Calculated properties

CaGaAl$_2$As (P3m1) was studied in PW91, where its energy of formation equals -0.4 eV per atom.